Crystal  Space group  Case  Method  Remark  Result  experiment
FeBi₂SnO₆  P2₁/c  -  PBEsol  -  energy of formation -1.29 eV/atom  -
ordered Cs₀.₅K₀.₅MgSb₀.₅As₀.₅  Imm2  -  LDA  doubtful: it includes the strain energy of another functional's geometry  energy of mixing from CsKMg2Sb2 and CsKMg2As2 in the P4mm structure 10.53 meV/atom  -
LuZn₁₂  C2/m  Zn-site Ga (10-fold site), 1 out of 24  N12  -  density of states within about 0.4 eV of the Fermi level 0.215 states/eV per atom  -
α-manganese monosulfide  Fm3̄m  -  r²SCAN  -  bulk modulus 76 GPa  bulk modulus = 81 GPa (alabandite, isothermal, static compression)
Sc₅GeTe₄ (100)  I4/m  18.2 Å thick  r2SCAN+D3(BJ)-ATM+SOC  -  work function 3.20 eV  -
TaMnCo2  Fm-3m  neutral Mn vacancy, 32-atom cell, from the pure elements  r²SCAN  -  defect formation energy 3.44 eV  -
SrAs₂O₆  P6₃/mcm  -  r2SCAN+D3(BJ)  -  volume 12.3 Å³/atom  -
uranyl metaborate  -  neutral O vacancy (next to 1 U) in a sheet, supercell size: 27 atoms  LDA+U  -  largest spin moment on one atom 1.377 μB  -
Rh₂Ir₃Pt₃  C222  -  MACE-MPA-0 (machine-learned potential)  -  volume 14.7 Å³/atom  -
Nb₂In  I4/mmm  neutral Nb vacancy, supercell size: 27 atoms  HISS  -  density of states within about 0.4 eV of the Fermi level 0.515 states/eV per atom  -
BaMg₈Al₄  I4/mmm  neutral Ba self-interstitial, supercell size: 52 atoms  r²SCAN  -  density of states within about 0.4 eV of the Fermi level 0.393 states/eV per atom  -
Au₄InGa₂ (101̄1)  R3̄m  10.9 Å thick  r2SCAN+SOC  -  density of states within about 0.2 eV of the Fermi level 0.326 states/eV per atom  -
LaScPd₂  P4/mmm  -  r2SCAN+SOC  -  density of states within about 0.2 eV of the Fermi level 0.871 states/eV per atom; mean Fermi velocity 4.392 10⁵ m/s  -
yttrium sesquiselenide (010)  C2/c  12.0 Å thick  WC  doubtful: it includes the strain energy of another functional's geometry  surface energy 0.47 J/m2  -
Mo3W3Ir4Ni2  Imm2  -  r²SCAN  -  volume 14.4 Å³/atom  -
HfTa5W6  Immm  (001) surface, 20.5 Å film  HISS  -  density of states within about 0.2 eV of the Fermi level 0.776 states/eV per atom  -
Ra₂ScSbO₆  Fm3̄m  -  PBEsol  -  elastic constant C44 100.9 GPa; Poisson's ratio (Hill average) 0.238  -
Sc₂Ni  Fd3̄m  Ni-site Fe, 1 out of 8  PBEsol  -  substitution energy 0.81 eV  -
Nb₃Mo₁₃  Pm3̄m  neutral Mo vacancy (site 4 of 4), supercell size: 32 atoms  PBEsol  doubtful  density of states within about 0.4 eV of the Fermi level 0.630 states/eV per atom  -
Sc₈CN₃S₃  R3̄m  neutral N self-interstitial, supercell size: 30 atoms  PBEsol  -  density of states within about 0.4 eV of the Fermi level 0.299 states/eV per atom  -
CaAl2O4  P21/m  (010) surface, 3.8 Å film  HSE06  -  surface energy 0.92 J/m2  -
Ti7GaN2  Fm-3m  H substituting for N, 1 in 8  r²SCAN  doubtful: the average over energy may be far from the value at the Fermi level itself, and can even change the other way  density of states within about 0.4 eV of the Fermi level 0.829 states/eV per atom  -
Mo₃Ag (010)  Cmmm  8.7 Å thick  r²SCAN  -  surface energy 2.21 J/m2  -
RbAlSbH (112̄0)  R3m  17.5 Å thick  HSE06  -  distance between the film's outermost nuclei 15.93 Å; shortest distance between two atoms 1.643 Å  -